Simulation summary

hybrid DFT (HSE06) gives Cs2LiRhCl6 [P-3m1] (remark: doubtful) a mh* (harmonic average over directions) of 2.994 mₑ.
DFT (PBEsol) predicts that Rb2GeF2Cl4 [C2/m] (remark: doubtful) has a mh* (harmonic average over directions) of 1.513 mₑ.
TASK gives Na2SnTeO6 [R-3] a mh* (harmonic average over directions) of 2.562 mₑ.
AK13 predicts that BiGaO3 [Cm] has a mh* (harmonic average over directions) of 1.333 mₑ.
EV93 gives HfTi2SiC4 [P3m1] a mh* (harmonic average over directions) of 1.362 mₑ.
SOGGA11 gives MgBeGe2As4 [I-4] a mh* (harmonic average over directions) of 0.179 mₑ.
DFT (r2SCAN) predicts that Ag2HgZrTe4 [I-42m] has a mh* (harmonic average over directions) of 0.726 mₑ.
DFT-LDA predicts that Sb3ScSe2S2Te2 [Cm] (remark: doubtful) has a mh* (harmonic average over directions) of 1.038 mₑ.
DFT (r2SCAN) gives Ag2InGaSeTe3 [P1] a mh* (harmonic average over directions) of 0.182 mₑ, a highest Γ-point phonon frequency of the simulation cell of 218.1 cm⁻¹ and a ΔH_mix relative to Ag2In2SeTe3 (C2) and Ag2Ga2SeTe3 (C2) of 1.275 meV per atom.
DFT (PBEsol) gives AlIn3S2Se4 [Cm] (remark: doubtful) a mh* (harmonic average over directions) of 0.437 mₑ.
DFT-LDA gives CsLiAgCl2I [P21] (remark: doubtful) a mh* (harmonic average over directions) of 1.693 mₑ.
SCAN gives ordered OsSi0.75Ge0.25 [R3] a mh* (harmonic average over directions) of 0.812 mₑ.
DFT (PBEsol) predicts that CaMg5P4 [P-3m1] has a mh* (harmonic average over directions) of 0.308 mₑ, a G_VRH of 35.72 GPa, a VRH Young's modulus of 89.96 GPa, a C11 of 117.8 GPa and a C12 of 50.49 GPa.
r2SCAN+D3(BJ)-ATM gives Na2MgSnSe4 [I-4] a mh* (harmonic average over directions) of 0.650 mₑ.
DFT (r2SCAN) predicts that AgGaGeO4 [I-4] (remark: doubtful) has a mh* (harmonic average over directions) of 3.270 mₑ.
r2SCAN+SOC gives NaIn3Sb2Te2 [P-4m2] (remark: doubtful: the gap is so narrow that the bands may be inverted) a mh* (harmonic average over directions) of 0.116 mₑ.
DFT (PBEsol) predicts that Sr2LuBiO6 [Fm-3m] (remark: doubtful) has a mh* (harmonic average over directions) of 0.874 mₑ.
PBEsol+SOC predicts that Zn2Ge2PAs3 [C2] has a mh* (harmonic average over directions) of 0.074 mₑ.
GLLB-SC gives MgCN2 [R-3m] (at 8 GPa) (remark: doubtful: the differences between the cells may be largely numerical noise or rounding) a mh* (harmonic average over directions) of 1.198 mₑ.
DFT-LDA predicts that SnAs4Se7 [P-3m1] (remark: doubtful: the gap is so narrow that the bands may be inverted) has a mh* (harmonic average over directions) of 0.233 mₑ.
PBEsol+D3(BJ) predicts that Mg2Be4S3Se3 [P3m1] has a mh* (harmonic average over directions) of 0.538 mₑ.
r2SCAN+D3(BJ)+SOC gives K2Li2TiSe4 [C222] a mh* (harmonic average over directions) of 0.837 mₑ.
r2SCAN+SOC predicts that thallium hexafluorophosphate (TlPF6) [R-3] has a mh* (harmonic average over directions) of 2.869 mₑ.
LDA (VWN) predicts that NaLi2LaP2 [P-3m1] has a mh* (harmonic average over directions) of 0.476 mₑ.